We ran r2SCAN+SOC on the (100) surface of PdRh<sub>2</sub>La<sub>2</sub> (space group Immm) (4.6 Å film) and found that its DOS within ~0.2 eV of E<sub>F</sub> is 0.501 states/eV per atom.
We ran BEEF-vdW on the (010) surface of Ti3C2O (space group C2/m) (13.6 Å film) and found that its DOS within ~0.2 eV of E<sub>F</sub> is 0.427 states/eV per atom.
We ran HSE06 hybrid DFT on IrRuBaGe<sub>2</sub> (space group I-4m2) and found that its DOS within ~0.2 eV of E<sub>F</sub> is 0.315 states/eV per atom.
When the (001) surface of La2AgAs (space group Cmcm) (8.8 Å film) is calculated with GGA-PBEsol, the DOS within ~0.2 eV of E<sub>F</sub> is 0.696 states/eV per atom.
We ran GGA-PBEsol on a (11-20) film of TiZnGa (about 8 Å thick) and found that its DOS within ~0.2 eV of E<sub>F</sub> is 0.712 states/eV per atom.
When a (001) slab of Cu<sub>2</sub>Au<sub>3</sub> (about 13 Å thick ({111} on the underlying tetragonal axes)) is calculated with DFT-LDA (remark: doubtful), the DOS within ~0.2 eV of E<sub>F</sub> is 0.312 states/eV per atom.
We ran HSE06 hybrid DFT on the (100) surface of Pt<sub>2</sub>RhB (space group Pmmn) (5.6 Å film) (remark: doubtful: the cells may differ in a second way, such as a distortion that only some of them made, so their differences needn't come from the stated change) and found that its DOS within ~0.2 eV of E<sub>F</sub> is 0.518 states/eV per atom.
We ran GGA-PBEsol on the (110) surface of ZnMn<sub>2</sub>V (space group P4/mmm) (4.1 Å film) (remark: doubtful) and found that its DOS within ~0.2 eV of E<sub>F</sub> is 1.066 states/eV per atom, its spin polarization near the Fermi level is -40.02 % and its highest spin moment of any atom is 2.369 μB.
When the (001) surface of Al<sub>2</sub>CoHf (space group Cmcm) (13.2 Å film) is calculated with mBEEF, the DOS within ~0.2 eV of E<sub>F</sub> is 0.418 states/eV per atom.
When the (100) surface of Bi<sub>2</sub>Zn<sub>2</sub>Ba (space group I4/mmm) (7.5 Å film) is calculated with HSE06 hybrid DFT (remark: doubtful), the DOS within ~0.2 eV of E<sub>F</sub> is 0.279 states/eV per atom.
When the (001) surface of Zr<sub>2</sub>Hf<sub>2</sub>C<sub>3</sub> (space group P-1) (5.6 Å film) is calculated with GGA-PBEsol, the DOS within ~0.2 eV of E<sub>F</sub> is 0.837 states/eV per atom.
When the (010) surface of Al<sub>4</sub>CuPdY<sub>2</sub> (space group Amm2) (10.6 Å film) is calculated with HSE06 hybrid DFT, the DOS within ~0.2 eV of E<sub>F</sub> is 0.334 states/eV per atom.
When the (010) surface of NbTa<sub>11</sub> (space group Cmmm) (20.9 Å film) is calculated with rev-vdW-DF2, the DOS within ~0.2 eV of E<sub>F</sub> is 1.336 states/eV per atom.
When a (001) slab of AlCu<sub>2</sub> (about 11 Å thick, with In for the outermost Al) is calculated with HISS, the DOS within ~0.2 eV of E<sub>F</sub> is 0.269 states/eV per atom.
When the (110) surface of Heusler AlAu<sub>2</sub>Sc (4.6 Å film) is calculated with vdW-DF-cx (remark: doubtful), the DOS within ~0.2 eV of E<sub>F</sub> is 0.582 states/eV per atom.
We ran GGA-PBEsol on the (100) surface of TiWSi<sub>2</sub> (space group Pmn2<sub>1</sub>) (6.0 Å film) and found that its DOS within ~0.2 eV of E<sub>F</sub> is 0.686 states/eV per atom.
We ran HSE06 hybrid DFT on the (100) surface of Y2IrNiAl (space group Imm2) (8.3 Å film) and found that its DOS within ~0.2 eV of E<sub>F</sub> is 0.592 states/eV per atom.
When the (110) surface of Ir4Ni5 (space group I4/mmm) (22.0 Å film) is calculated with GGA-PBEsol, the DOS within ~0.2 eV of E<sub>F</sub> is 1.589 states/eV per atom.
When the (010) surface of In<sub>5</sub>Rh<sub>2</sub>Ba (space group Immm) (19.5 Å film) is calculated with GGA-PBEsol, the DOS within ~0.2 eV of E<sub>F</sub> is 0.538 states/eV per atom.
When the (001) surface of Ga<sub>2</sub>Zn<sub>2</sub>Au<sub>5</sub> (space group C2/m) (10.5 Å film) is calculated with GGA-PBEsol (remark: doubtful), the DOS within ~0.2 eV of E<sub>F</sub> is 0.266 states/eV per atom.
When the (010) surface of VLiF<sub>4</sub> (space group Cmmm) (10.0 Å film) is calculated with GGA-PBEsol, the DOS within ~0.2 eV of E<sub>F</sub> is 0.703 states/eV per atom, the spin polarization near the Fermi level is 100 % and the highest spin moment of any atom is 1.921 μB.
When a nanosheet of MoTaS<sub>3</sub>Te (space group P2/m) (2 layers) is calculated with DFT-LDA, the DOS within ~0.2 eV of E<sub>F</sub> is 0.538 states/eV per atom.
When the (11-20) surface of InZr<sub>6</sub>C (space group R-3) (4.3 Å film) is calculated with r2SCAN meta-GGA, the DOS within ~0.2 eV of E<sub>F</sub> is 0.924 states/eV per atom.
We ran r2SCAN+D3(BJ)-ATM on Nb<sub>2</sub>ScSi<sub>2</sub> (space group P4/mbm) and found that its DOS within ~0.2 eV of E<sub>F</sub> is 0.415 states/eV per atom.
When the (110) surface of NiZr<sub>3</sub> (space group Cmcm) (12.3 Å film) is calculated with r2SCAN meta-GGA, the DOS within ~0.2 eV of E<sub>F</sub> is 0.922 states/eV per atom.
We ran r2SCAN+rVV10 on the (110) surface of ZnCa (space group Pm-3m) (10.2 Å film) and found that its DOS within ~0.2 eV of E<sub>F</sub> is 0.776 states/eV per atom.
We ran HISS on the (311) surface of L12 Pt<sub>3</sub>Cr (space group Pm-3m) (4.7 Å film) and found that its DOS within ~0.2 eV of E<sub>F</sub> is 0.367 states/eV per atom and its spin polarization near the Fermi level is 25.61 %.
We ran BEEF-vdW on the (110) surface of TaW5Mo4 (space group P4/mmm) (6.7 Å film) and found that its DOS within ~0.2 eV of E<sub>F</sub> is 1.016 states/eV per atom.
When the (11-20) surface of MgYPd4Sn2 (space group R-3m) (4.6 Å film) is calculated with r2SCAN+D3(BJ)-ATM (remark: doubtful), the DOS within ~0.2 eV of E<sub>F</sub> is 0.568 states/eV per atom.
When a (001) slab of Pd<sub>4</sub>PtRh (about 13 Å thick (on the ordered crystal's own axes), with Ag for the outermost Pd) is calculated with vdW-DF-C09, the DOS within ~0.2 eV of E<sub>F</sub> is 1.862 states/eV per atom, the spin polarization near the Fermi level is -3.50 % and the highest spin moment of any atom is 0.718 μB.
When the (110) surface of Al<sub>2</sub>CuCo (space group Fm-3m) (10.2 Å film) is calculated with HSE06 hybrid DFT, the DOS within ~0.2 eV of E<sub>F</sub> is 0.410 states/eV per atom.
We ran MS-PBEl on the (111) surface of Ga<sub>2</sub>Mg<sub>6</sub>N (space group Fm-3m) (5.0 Å film) (remark: doubtful) and found that its DOS within ~0.2 eV of E<sub>F</sub> is 0.458 states/eV per atom.